Computed values

Calculations on Mn2AlSi(110) (P4/mmm) (t_film = 6.1 Å) with r²SCAN yield a magnetic moment of 1.54 μB per atom.
Calculations on Y4Ni2Si3Ge (Cm) with PBEsol (remark: doubtful: the run may have ended in a false, metastable or unconverged electronic or spin state) yield a magnetic moment of 0.02 μB per atom.